single gas-phase pair of neutral Mg and Tl atoms, lowest electronic state found, classical scattering, repulsive part of the potential, Mg projectile on a stationary Tl target, lab-frame energy by scalar-relativistic r2SCAN (remark: not checked against measurements) => Sn at 112 eV 86.5 eV Å², Sn at 336 eV 158 eV Å², Sn at 1119 eV 268 eV Å², Sn at 3357 eV 402 eV Å²
single gas-phase pair of neutral Al and Tc atoms, lowest electronic state found, classical scattering, repulsive part of the potential, Al projectile on a stationary Tc target, lab-frame energy by scalar-relativistic r2SCAN (remark: not checked against measurements) => Sn at 128 eV 158 eV Å², Sn at 383 eV 282 eV Å², Sn at 1276 eV 459 eV Å², Sn at 3827 eV 657 eV Å²